Simulation summary

When MgZn3S3Se (space group Amm2) (-2% biaxial strain in the (001) plane) is calculated with DFT (r2SCAN), the static permittivity is 8. When In2LiNaO4 (space group I-4) is calculated with DFT (r2SCAN), the static permittivity is 7. We ran DFT-PBEsol on WInAlO6 (space group P312) (-2% isotropic strain within the (10-10) plane) and found that its static permittivity is 26. When alpha-tellurium(IV) oxide (-3% isotropic strain within the (110) plane) is calculated with DFT (r2SCAN), the static permittivity is 24. In experiments on unstrained TeO2 (P41212), the static permittivity is 23.4 (single crystal, 298 K). When HfNa2BaSe3S (space group Cm) is calculated with DFT-PBEsol, the static permittivity is 13. When Sc3Na2RbSe6 (space group Cm) is calculated with DFT (r2SCAN), the static permittivity is 16. When HfZr2GeO8 (space group Cmm2) is calculated with DFT (r2SCAN), the static permittivity is 38. When CdPb3Se4 (space group C2/m) (-0.75% isotropic strain within the (010) plane) is calculated with DFT (r2SCAN) (remark: doubtful), the static permittivity is 112.